DFT results

compound & symmetry & system & method & result \\
\hline
Sc8ZrN6 & R-3 & at 1.5 GPa & r2SCAN & volume 14.1 Å³ per atom \\
LaTeO & Cmce & +1.5% biaxial strain in the (001) plane & MS2 & electronic density of states near the Fermi level (within about 0.4 eV) 0.197 states/eV per atom \\
La₂GaAl₂Pb & P6̄m2 & - & HSEsol & calculated band gap 0.00 eV \\
Y₂CoPt₃Si₄ & P4̄m2 & - & PBEsol & bulk modulus 166 GPa \\